PBEsol, fully quasi-harmonic predicts that SrGa2B2O7 [Cmcm] has a mean linear thermal expansion coefficient at 300 K (full QHA, PBEsol) of 8.2 ×10⁻⁶ K⁻¹.